Mg2RhH6 [I4/m] by DFT (r2SCAN) => enthalpy of formation -0.3 eV per atom
RuAsP [Pmn21, #31] by hybrid DFT (HSE06) => calculated bandgap 1.0 eV [measured: RuAsP (phase not stated): optical gap = 0.8 eV (298 K, approximate, sintered powder, diffuse reflectance)]
SmPdP [P63/mmc, #194] by DFT (r2SCAN) => volume 20 Å³ per atom
ZrW2 [Fd-3m, #227] by isotropic Eliashberg theory in PBEsol => isotropic Migdal–Eliashberg critical temperature 0.0 K [measured: superconducting temperature = 2.16 K]
Ra2Pt2Hg [Immm, #71] by DFT (r2SCAN) => volume 29 Å³ per atom
KP8 [P2/c, #13] by hybrid DFT (HSE06) => calculated minimum direct band gap 2.28 eV
BaAuGe [P-6m2, #187] by DFT (r2SCAN) => volume 28 Å³ per atom
KTiIO6 [P312, #149] by r2SCAN+rVV10 => enthalpy of formation -1.7 eV per atom